Simulation summary

A W-on-Ta substitution (W_Ta) in monoclinic O₃RbTa (Wyckoff position 4i (0.26, 0, 0.7), at the chemical potential limit that most favours the defect) was studied in r²SCAN with HSE06 band edges, where its E_f(q = +1, E_F = E_VBM) equals -3.02 eV, its E_f(q = 0, E_F = E_VBM) equals 0.90 eV and its E_f(q = -1, E_F = E_VBM) equals 5.67 eV.
Within r²SCAN with HSE06 band edges, a Mn-on-Be substitution (Mn_Be) in wurtzite BeSe (P6₃mc) (in the growth limit that most favours this defect) (remark: further charges may be stable) is found to have a ΔH_f (E_F = E_VBM + E_g/2) of 0.64 eV.
Within r2SCAN meta-GGA, the 197Au Mössbauer effect in tetragonal Au₂Nb₅ (I4/mmm) is found to have a quadrupole splitting (QS) at the Au site of -1.14 mm/s, a V_zz(Au) of -10.7 ×10²¹ V/m² and a gold electric field gradient (EFG) asymmetry parameter of 0.00.
AlP(110) [F4̄3m]/Bi₂O₂Se(103) [I4/mmm] was studied in r²SCAN+rVV10 with HSE06 band edges, where its conduction band offset ΔE_c (positive if lower in Bi₂O₂Se) equals 1.26 eV.